First-principles data

formula & space group & theory & calculated smallest valence-to-conduction band gap at the same k-point [eV] \\
\hline
rocksalt magnesium monosulfide & Fm$\bar{3}$m & GLLB-SC & 6.289 \\